Calculated properties

SnSeO4 [Pnma]; revPBE (remark: doubtful: it includes the strain energy of another functional's geometry); ΔHf -0.69 eV atom⁻¹
Cr [Im-3m], (111) surface plane, 4.1 Å film; DFT (PBEsol); DOS within ~0.2 eV of EF 0.860 states/eV per atom